crystal; symmetry; theory; bulk modulus in HSE06 [GPa]; shear modulus in HSE06 [GPa]; Young's modulus in HSE06 [GPa]
Ca2Sb (calcium antimonide); I4/mmm, tetragonal; HSE06; 37; 29; 69